DFT results

Task: estimate the HISS result for Ba2OHI(100) (C2/m) (d_slab = 6.1 Å).
Answer: electron affinity 1.45 eV

Q: What does HSEsol give for BaCoO3(100) (Cmcm) (d_slab = 11.4 Å) (remark: doubtful: this k-mesh is coarse for a metal)?
A: The electron affinity is 4.02 eV.

Task: estimate the DFT (PBEsol) result for RbTiSe2(001) (C2/c) (d_slab = 5.5 Å).
Answer: electron affinity 3.68 eV

Task: estimate the DFT (LDA) result for a two-dimensional (2D) nanosheet of AlPS4 (C2/m) (thickness of 3 layers).
Answer: electron affinity 4.25 eV

Q: What does DFT (PBEsol) give for YTaO4(110) (I41md) (d_slab = 12.2 Å)?
A: The electron affinity is 3.54 eV.

Task: estimate the DFT (LDA) result for the (010) surface of Ca5ZnO6 (C2/m) (10.0 Å film).
Answer: electron affinity 1.66 eV

Task: estimate the DFT (PBEsol) result for the (110) surface of SrAgBi (F-43m) (7.5 Å film).
Answer: electron affinity 3.48 eV

Task: estimate the hybrid DFT (HSE06) result for SiSn(100) (Pmna) (H-passivated thin film, t = 6.3 Å).
Answer: electron affinity 3.39 eV

Q: What does DFT (LDA) give for Pb2STe(11-20) (R3m) (d_slab = 8.5 Å)?
A: The electron affinity is 3.79 eV.

Task: estimate the HSEsol result for a slab model of the (110) surface of FrTlCl3 (≈8 Å thick, Cl → Br substitution at the outermost Cl sites).
Answer: electron affinity 4.55 eV

Q: What does HISS+SOC give for SrV2O6(010) (C2/m) (d_slab = 5.4 Å)?
A: The electron affinity is 3.79 eV.

Q: What does DFT (r2SCAN) give for SrZnOTe(11-20) (P63mc) (d_slab = 6.2 Å)?
A: The electron affinity is 2.08 eV.

Task: estimate the DFT (LDA) result for a slab model of the (10-10) surface of CdSe (≈11 Å thick, Se → S substitution at the outermost Se sites).
Answer: electron affinity 4.84 eV

Q: What does DFT (PBEsol) give for Bi3AsS3(010) (P21/m) (d_slab = 10.3 Å)?
A: The electron affinity is 4.57 eV.

Task: estimate the DFT (PBEsol) result for InGeO3(10-10) (P-31m) (d_slab = 13.9 Å).
Answer: electron affinity 4.44 eV

Task: estimate the DFT (PBEsol) result for Sr3RuC4(010) (C2/m) (d_slab = 3.7 Å).
Answer: electron affinity 1.60 eV

Q: What does DFT (r2SCAN) give for K2MnHgCl6(110) (P-1) (d_slab = 10.8 Å) (remark: not the ground state)?
A: The electron affinity is 4.29 eV.

Task: estimate the DFT (r2SCAN) result for a slab model of the (100) surface of Cs3Rb2I5 (thickness ≈ 8 Å, indexed as {211} in the underlying cubic cell, K substituted for the outermost Cs).
Answer: electron affinity 1.85 eV

Q: What does DFT (PBEsol) give for the (010) surface of CsRbTlSb (Imm2) (9.3 Å film)?
A: The electron affinity is 2.18 eV.

Task: estimate the HISS result for LiMnF4(010) (P21/c) (d_slab = 11.6 Å).
Answer: electron affinity 4.91 eV

Task: estimate the DFT (r2SCAN) result for a two-dimensional (2D) nanosheet of CrOCl (Pmmn) (1L).
Answer: electron affinity 4.93 eV

Q: What does hybrid DFT (HSE06) give for a Se atom occupying an I lattice site in a sheet of CaTlTeI (substituted fraction x = 1/9) (remark: doubtful)?
A: The electron affinity is 5.49 eV.

Q: What does PBEsol+D3 give for Hg3ZnTe4(11-20) (R3m) (d_slab = 6.8 Å)?
A: The electron affinity is 3.70 eV.

Task: estimate the HSE12s result for Ag2Cu3F8(110) (C2/m) (d_slab = 10.2 Å).
Answer: electron affinity 4.02 eV

Q: What does r²SCAN+rVV10 give for the (100) surface of Mg3MnO4 (I4/mmm) (10.6 Å film) (remark: not the ground state)?
A: The electron affinity is 1.83 eV.

Q: What does DFT (r2SCAN) give for CsK2OsO4(100) (I-4m2) (d_slab = 12.8 Å)?
A: The electron affinity is 3.00 eV.

Task: estimate the r²SCAN+D3(BJ) result for a sheet of BiSbS2I2 (Pmn21) (1 layer).
Answer: electron affinity 3.88 eV

Q: What does SCAN give for BeZnS2(010) (Pmn21) (d_slab = 14.5 Å)?
A: The electron affinity is 2.91 eV.

Task: estimate the HSE06@PBE result for the (110) surface of ZnTe (F-43m) (8.6 Å film).
Answer: electron affinity 3.04 eV
In experiments on ZnTe (F-43m), the electron affinity is 3.5 eV (300 K).

Task: estimate the HISS result for TiVO4(001) (Pmma) (d_slab = 9.4 Å) (remark: doubtful).
Answer: electron affinity 5.44 eV

Task: estimate the DFT (LDA) result for Sn4GeTe5(100) (I4) (d_slab = 9.8 Å).
Answer: electron affinity 3.97 eV

Task: estimate the PBEsol+D3(BJ) result for the (010) surface of CdHgZn3Te5 (Cm) (6.6 Å film).
Answer: electron affinity 3.71 eV